First-principles data

Crystal	System	Theory	Remark	Result
initially unpassivated copper (100) surface with chlorine adsorbed to an areal density of 11.8 atoms/nm²	reaction HCl(g) → Cl(surface) + 1/2 H2(g), surface unit cell of 1.01 nm²	RPBE//r²SCAN+rVV10	r2SCAN+rVV10 missed its lab check; a rebuilt layer, which a real surface needn't reach	mean energy of reaction for building up this coverage from zero -0.32 eV
initially clean monoclinic HfO₂(1̄11) with 10.7 HCl per nm² adsorbed	reaction HCl(g) → HCl(surface, split or whole), surface unit cell of 1.31 nm²	HSE06//r²SCAN+rVV10	not checked against measurements; a rebuilt layer, which a real surface needn't reach	mean energy of reaction for building up this coverage from zero -0.85 eV; average ΔE of reaction over the coverage range from 6.9 per nm² to the present coverage -0.24 eV
mixed H/Br-terminated Si(100)-(2×1), made from the one-H-per-dimer-atom surface by replacing 5.1 H per nm² with Br	reaction H(surface) + 1/2 Br2(g) → Br(surface) + 1/2 H2(g), surface unit cell of 1.18 nm²	RPBE//r²SCAN+rVV10	r2SCAN+rVV10 missed its lab check on metals	mean energy of reaction for building up this coverage from zero -1.09 eV